Calculations on Fe2RaS3 in Amm2 with DFT (r2SCAN) yield a distance to the next valence band of its spin of 0.01 eV.
With DFT (r2SCAN), we obtain for Co3Fe2 in R-3m a mean Bader charge (Fe) of 0.22 e and a mean Bader charge (Co) of -0.15 e.
Calculations on ZrP2S6 in Fdd2 with hybrid DFT (HSE06) yield a theoretical least direct gap of 3.04 eV and a theoretical band gap with spin-orbit coupling of 3.00 eV.
With r2SCAN+U, we obtain for Bi2FeCrO6 in R3 a volume of 12.3 Å³ per atom.
With DFT (r2SCAN), we obtain for BiSn4In5 in P4/mmm (remark: metallic, and in good metals electrons carry most of the heat) a bulk over shear modulus of 7.16, a longitudinal sound speed of 2.69 km/s, a transverse sound speed of 0.92 km/s, a mean sound speed of 1.05 km/s, a Debye temperature of 104 K and a minimum lattice thermal conductivity of 0.28 W/(m K).
With DFT (r2SCAN), we obtain for NiHoGe in Pnma a unscreened plasma energy of free electrons of 3.63 eV, a least unscreened plasma energy over polarisations of 3.21 eV, a lowest plasmon of 16.18 eV, a sunlight absorbed by an opaque piece of 51 %, a daylight through a 10 nm film of 33 % and a width of hyperbolic range of 0.00 eV.
Calculations on IrV6Si in Pm-3 with DFT (r2SCAN) yield a states at Fermi level with spin-orbit coupling of 1.02 per eV per atom and a cohesive energy with spin-orbit coupling of 5.38 eV/atom.
Calculations on La4GeSb2Te in P2/m with r2SCAN+rVV10 yield an absorption of a small sphere in water (400 to 700 nm) of 13 μm²/μm³ and an absorption of a small sphere in water (700 to 1350 nm) of 6.4 μm²/μm³.
With r2SCAN+U, we obtain for UMgF6 in Fm-3m a distance to the next valence band of its spin of 0.20 eV.
With DFT (r2SCAN), we obtain for In3Au7 in P-3c1 a nearest neighbours (Au–Au) of 2.79 Å and a nearest neighbours (Au–In) of 2.83 Å.
With DFT (r2SCAN), we obtain for PdCd2K3F9 in P-3m1 a nearest neighbours (Pd–F) of 2.15 Å, a nearest neighbours (Cd–F) of 2.18 Å and a nearest neighbours (K–F) of 3.00 Å.
With r2SCAN+rVV10, we obtain for RhCuTl2Br6 in Fm-3m a theoretical band gap of 0.31 eV.
With DFT (r2SCAN), we obtain for Zn2Au2Ba3 in Immm an absorption of a small sphere in water (400 to 700 nm) of 39 μm²/μm³ and an absorption of a small sphere in water (700 to 1350 nm) of 6.1 μm²/μm³.
With DFT (r2SCAN), we obtain for GaAgKF6 in C2 a volume of 16.4 Å³ per atom.
Calculations on Ga3NiLa4 in Pmm2 with DFT (r2SCAN) yield a states at the Fermi level of 0.87 per eV per atom.
With r2SCAN+rVV10, we obtain for NbTe3 in P2_1/m a volume of 27.4 Å³ per atom.